Simulation summary

According to MVS, Ca2Ag [Pnma] has a D(E) averaged from about 0.4 eV below to about 0.4 eV above EF of 0.726 states/eV per atom.

According to PBEsol, Co3 Fe1 Ni6 Pt4 [Pm] has a volume of 12.1 Å^3/atom.

At the r2SCAN level, ScTaC2 [Pmmn] shows a cell parameter a of 3.203 Å, a lattice parameter b of 4.527 Å and a lattice parameter c of 6.477 Å.

At the r2SCAN level, Ru substituting for Ir in CrIrGa2 [Fm-3m] (1 in 8) shows a ΔE_sub of 0.02 eV.

According to r2SCAN, Pb1 Se2 Sr1 [R-3m] has a calculated energy gap of 1.90 eV.

At the LDA level, Co2 Ir1 Sc4 [R-3m] shows a D(E) averaged from about 0.4 eV below to about 0.4 eV above EF of 0.627 states/eV per atom.

At the SOGGA level, Al1 Ga2 N1 P2(100) [I-4m2] (7.3 Å thick layer) (remark: doubtful: it includes the strain energy of another functional's geometry) shows a surface energy σ of 0.86 J m-2.

According to SG4, Cd substituting for Au in AuCu [Pmma] (1 in 16) (remark: doubtful: it includes the strain energy of another functional's geometry) has a ΔE_sub of 0.05 eV.

According to PBEsol+DMFT, Co1 Hf1 Si1 [Pnma] has a largest long-lived d-shell local moment in the paramagnetic state of 0.162 μ_B, a largest unscreened (instantaneous) d-shell local moment of 1.405 μ_B and a quasiparticle mass enhancement factor m*/mb of 1.213.

At the r²SCAN+rVV10 level, Ag substituting for Rh in Hf2RuRh [Fm-3m] (1 in 8) shows a ΔE_sub of 2.11 eV.

At the HSE06 level, a substitutional K impurity at the Ba site (KBa) in Ba1 F5 La1 [C2/c] (substituted fraction x = 1/6) shows a calculated maximum bandgap in the neighbourhood of the Fermi energy of 9.081 eV, a calculated energy gap between occupied and unoccupied states of 0.000 eV, a net spin magnetic moment per cell of 1 μ_B and a largest on-site spin moment of 0.083 μ_B.

At the HSE06+D3(BJ) level, Pb1 S2 Zn1 [P3m1] shows a calculated maximum bandgap in the neighbourhood of the Fermi energy of 0.846 eV and a calculated energy gap between occupied and unoccupied states of 0.846 eV.